[r2SCAN+rVV10] Li single atom + V_S(top) in free-standing 1H-MoS2 monolayer, adsorption site on approach from below: Bader charge of Li = 0.91 e, local magnetic moment on the Li atom from Hirshfeld partitioning = 0.00 μB, total spin magnetic moment = 1 μB, shortest Li-S distance = 2.37 angstrom, shortest Li-Mo distance = 2.99 angstrom